A dilute Sm solute in Mo3N2 in R-3m was studied in r²SCAN, where its E$_{sol}$(Sm_Mo) equals 0.01 eV, its Mo-site substitutional solution enthalpy of Sm at solute saturation equals 2.68 eV and its volume change per Sm atom substituting for Mo equals 10.5 Å3.